Computed values

## Sn$_2$HfS$_4$Se$_2$, neutral V$_{Sn}$ (next to 3 S and 3 Se) in a sheet, simulation box of 27 atoms
PBE results
remark: doubtful
VBM depth below vacuum: 5.98 eV

## MoTe$_4$Br in P$\bar{1}$, nanosheet, 2L
HSE06@PBE results
VBM depth below vacuum: 5.15 eV

## MgCd2Te3 in P3m1, (11-20) surface, 7.0 Å film
HSE06 results
VBM depth below vacuum: 5.93 eV

## CsGeBr2Cl in Cm, (010) surface, 4.0 Å film
HSE06@PBE results
VBM depth below vacuum: 6.41 eV